Calculated properties

CrCo8 in I4/mmm | PBEsol+DMFT | maximum PM-phase persistent d-shell moment 0.613 μ_B | largest equal-time local magnetic moment of any d shell 2.289 μ_B
NiSe in R-3m | PBEsol+DMFT | maximum PM-phase persistent d-shell moment 0.094 μ_B | largest equal-time local magnetic moment of any d shell 1.069 μ_B
AuPd₃Sb₈ in R3̄, (0001) slab, film thickness 7.5 Å | PBEsol+DMFT | maximum PM-phase persistent d-shell moment 0.014 μ_B | largest equal-time local magnetic moment of any d shell 0.722 μ_B | effective mass enhancement 1.007
Ca4FeMnNiC5 in Cm | PBEsol+DMFT | maximum PM-phase persistent d-shell moment 2.122 μ_B | largest equal-time local magnetic moment of any d shell 2.686 μ_B
ordered Y₃Ta₀.₅Nb₀.₅O₇ in C2/m, neutral Nb interstitial, 44-atom simulation cell | PBEsol+DMFT | maximum PM-phase persistent d-shell moment 0.751 μ_B | largest equal-time local magnetic moment of any d shell 1.523 μ_B
In₅FeY in P4/mmm | PBEsol+DMFT | maximum PM-phase persistent d-shell moment 1.348 μ_B | largest equal-time local magnetic moment of any d shell 2.111 μ_B
Co₃Si in I4/mmm, (100) slab, film thickness 5.3 Å | PBEsol+DMFT | maximum PM-phase persistent d-shell moment 1.558 μ_B | largest equal-time local magnetic moment of any d shell 1.831 μ_B
ZrNb4CrC6 in P2/m | PBEsol+DMFT (remark: not the ground state) | maximum PM-phase persistent d-shell moment 1.446 μ_B | largest equal-time local magnetic moment of any d shell 2.318 μ_B
Ni₃Co₂ in I4/mmm, (001) slab, film thickness 17.5 Å | PBEsol+DMFT | maximum PM-phase persistent d-shell moment 1.153 μ_B | largest equal-time local magnetic moment of any d shell 1.707 μ_B | effective mass enhancement 2.812
AlGaTi in I4₁/amd | PBEsol+DMFT | maximum PM-phase persistent d-shell moment 0.103 μ_B | largest equal-time local magnetic moment of any d shell 1.643 μ_B | effective mass enhancement 1.139
Cs2MoBr6 in Fm-3m | PBEsol+DMFT | maximum PM-phase persistent d-shell moment 1.899 μ_B | largest equal-time local magnetic moment of any d shell 2.333 μ_B
Pt4NiAg in P4/mmm, (110) surface, 5.8 Å film | PBEsol+DMFT | maximum PM-phase persistent d-shell moment 0.484 μ_B | largest equal-time local magnetic moment of any d shell 1.078 μ_B | effective mass enhancement 1.327
TaCo2Al in Fm-3m | PBEsol+DMFT | maximum PM-phase persistent d-shell moment 0.478 μ_B | largest equal-time local magnetic moment of any d shell 1.449 μ_B
SnCo₂Mn in Fm3̄m, Ge at the Mn position, on 1 of 8 sublattice sites | PBEsol+DMFT | maximum PM-phase persistent d-shell moment 3.537 μ_B | largest equal-time local magnetic moment of any d shell 3.688 μ_B
Ni₃La₂Si₂ in C2/m, (001) slab, film thickness 5.9 Å | PBEsol+DMFT | maximum PM-phase persistent d-shell moment 0.067 μ_B | largest equal-time local magnetic moment of any d shell 0.992 μ_B | effective mass enhancement 1.155
TaW2CrN4 in P1, neutral W vacancy (site 2 of 2), 32-atom cell | PBEsol+DMFT | maximum PM-phase persistent d-shell moment 2.986 μ_B | largest equal-time local magnetic moment of any d shell 3.269 μ_B